W2MoS9 (space group Cmmm), at 3 GPa / DFT (PBE) / maximum first-shell S–neighbour separation r_max: 2.340 Å / relative change in volume ΔV/V_0: -3.985 %
HgGa2S4 (space group Ama2) / DFT (r2SCAN) / maximum first-shell S–neighbour separation r_max: 2.548 Å
SnSSe (space group P2/m), +2% uniaxial strain along [001] / PBE+D3(BJ) / maximum first-shell S–neighbour separation r_max: 2.631 Å / average strain perpendicular to the loading direction: -0.665 %
Cu4O2SeS (space group P2), -0.75% biaxial strain in the (001) plane / DFT (PBEsol) / maximum first-shell S–neighbour separation r_max: 2.275 Å
WS2 (space group P21/c), -1% uniaxial strain along [001] / DFT (PBEsol) / maximum first-shell S–neighbour separation r_max: 2.734 Å / average strain perpendicular to the loading direction: 0.111 %
AuCu2AsSe3S (space group Cm), +1.5% uniaxial strain along [001] / DFT (PBE) / maximum first-shell S–neighbour separation r_max: 2.508 Å / average strain perpendicular to the loading direction: -0.578 %
ordered MoS0.25Se1.75 (space group Pm), +3% biaxial strain in the (001) plane / r²SCAN+D3(BJ) / maximum first-shell S–neighbour separation r_max: 2.438 Å / ε_⊥ (normal to the (001) plane): -1.254 %
MnNi2SnS6 (space group Cm), -1.5% biaxial strain in the (001) plane / rev-vdW-DF2 / maximum first-shell S–neighbour separation r_max: 2.542 Å / ε_⊥ (normal to the (001) plane): 1.254 %